Calculated properties

DFT-r2SCAN run on silver aluminum tin selenide AgAlSnSe4 in Imma, no. 74, Sb substituting for Se (next to 1 Ag, 2 Al and 1 Sn), 1/16 substitution finished: substitution energy = 2.04 eV
DFT-HSE06 run on D024 TiPt3 in P6_3/mmc, no. 194, Li substituting for Pt (site 2 of 2), 1/24 substitution finished: substitution energy = 0.38 eV
SCAN run on zinc tin antimonide (ZnSnSb2) in I-42d, no. 122, Li substituting for Zn, 1/8 substitution (remark: doubtful: it includes the strain energy of another functional's geometry) finished: substitution energy = -0.13 eV
LAK run on rutile iridium dioxide, Re substituting for Ir, 1/8 substitution (remark: doubtful: it includes the strain energy of another functional's geometry) finished: substitution energy = -2.19 eV
rVV10 run on ordered Ga0.625Al0.375Se0.5S0.5 in P3m1, no. 156, P substituting for S (site 1 of 4), 1/12 substitution finished: substitution energy = 1.79 eV
r2SCAN+rVV10 run on barium calcium iron oxide Ba3CaFe2O9 in P-3m1, no. 164, Al substituting for Fe, 1/4 substitution finished: substitution energy = -1.69 eV
r2SCAN+D3(BJ) run on magnesium orthosilicate (Mg2SiO4) in Cmc2_1, no. 36, Ti substituting for Si, 1/10 substitution finished: substitution energy = -1.05 eV
DFT (LDA) run on rhodium platinum silicide RhPtSi in F-43m, no. 216, Ir substituting for Pt, 1/8 substitution finished: substitution energy = 0.61 eV
WC run on wurtzite magnesium selenide in P6_3mc, no. 186, Cl substituting for Se, 1/18 substitution (remark: doubtful: it includes the strain energy of another functional's geometry) finished: substitution energy = 1.02 eV
r2SCAN+rVV10 run on YInZnS3 in Cmcm, Cd substituting for Zn, 1 in 6 finished: substitution energy = 0.57 eV
DFT-HSE06 run on SrIrZn2 intermetallic in P6_3/mmc, no. 194, Li substituting for Zn, 1/16 substitution (remark: doubtful: this method may have relaxed the cell to another structure than the given one) finished: substitution energy = 0.41 eV
r2SCAN+SOC run on L12 NbIr3, Ti substituting for Ir, 1/24 substitution (remark: doubtful: it includes the strain energy of another functional's geometry) finished: substitution energy = 0.10 eV